Computed values

formula	space group	system	method	remark	result
TaAsO5	P4/n	(100) surface, 13.3 Å film	OFR2	-	computed Eg^dir 3.022 eV
monoclinic ordered WSe0.5Te1.5	P2/m	-	rVV10	without LO-TO splitting	highest optical phonon frequency at Γ 250 cm^-1